Simulation summary

With r²SCAN, we obtain for Nb2CP MAX phase (r2SCAN lattice parameters and atomic positions) a ρλ along the a axis at constant λ of 13.0 ×10⁻¹⁶ Ω m², a ρ₀λ product along c (constant mean free path approximation) of 11.5 ×10⁻¹⁶ Ω m² and a resistivity-mean free path product ρλ in the constant-λ approximation (from the orientationally averaged conductivity) of 12.4 ×10⁻¹⁶ Ω m².